Calculations on Co substituting for Rh (12-fold site) in Rh3Si2 (P-3m1) (1 in 18) with PBEsol yield a mean density of states in a window of roughly ±0.4 eV centred on E<sub>F</sub> of 0.253 states/eV per atom.
With r²SCAN+SOC, we obtain for a neutral hydrogen interstitial (H<sub>i</sub>) in Zr<sub>2</sub>CSi (Pmc2<sub>1</sub>) (32-atom cell) a mean density of states in a window of roughly ±0.4 eV centred on E<sub>F</sub> of 0.298 states/eV per atom.
Calculations on a neutral hafnium vacancy (V<sub>Hf</sub>) in rutile hafnium oxide (P4<sub>2</sub>/mnm) (24-atom cell) with PBE yield a total spin magnetic moment of the cell of 3.998 Bohr magnetons and a maximum spin magnetic moment on a single atom of 0.577 Bohr magnetons.
Calculations on NbWS<sub>4</sub> (Pm) with PBE+D3(BJ) yield a mean atomic volume of 18 Å^3/atom.